Task: estimate the a search for hops corrected in HSE06 (with a learned potential, which alone relaxed some or all structures) result for barium fluorogermanate (R-3m, rhombohedral).
Answer: Em(V_F) for 3D percolation (HSE06) 0.844 eV

Q: What does a search for hops corrected in HSE06 (with a learned potential, which alone relaxed some or all structures) give for SrNiF6 (R-3m) (remark: here with no correction for the supercell's size)?
A: The Em(V_F) for 3D percolation (HSE06) is 0.80 eV.